First-principles data

When Nb4IrPd3Si4 (space group Pm) is calculated with GGA-PBEsol, the electronic DOS in a window of about ±0.4 eV centered on the Fermi energy is 0.529 states/eV per atom.

When La2Ni2GeSi (space group P4mm) is calculated with HISS, the electronic DOS in a window of about ±0.4 eV centered on the Fermi energy is 0.484 states/eV per atom.

We ran r²SCAN+rVV10 on orthorhombic Cu3NiO6 (space group Cmmm) and found that its electronic DOS in a window of about ±0.4 eV centered on the Fermi energy is 0.306 states/eV per atom, its spin polarization P close to the Fermi level is -11.08 % and its largest local spin magnetic moment μ_spin is 0.950 Bohr magnetons.

We ran GGA-PBEsol on karelianite (vanadium(III) oxide) and found that its net magnetic moment μ is 0.43 μ_B/atom.

We ran GGA-PBEsol on a neutral Pd-on-Pt antisite (3-fold site) in Pt2Pd4GeSi2 (space group P1) (27-atom cell) and found that its electronic DOS in a window of about ±0.4 eV centered on the Fermi energy is 0.218 states/eV per atom.

We ran GGA-PBEsol on the point defect Ga_In (site 1 of 4) in a sheet of In4Se3S (with 12.5% gallium) and found that its electron affinity χ is 4.40 eV.

We ran GGA-PBEsol on monoclinic NaCsGeF6 (space group C2) and found that its lowest photon energy hν with α ≥ 10 μm⁻¹ is 7.053 eV, its R(589 nm) is 3.059 %, its optical constant n at 589 nm is 1.424, its imaginary part of the refractive index at 589 nm is 0.000, its optical constant n at 193 nm is 1.620 and its imaginary part of the refractive index at 193 nm is 0.009.

When half-Heusler NiZrGe (space group F-43m) is calculated with vdW-DF, the average electron effective mass is 0.70 m_0.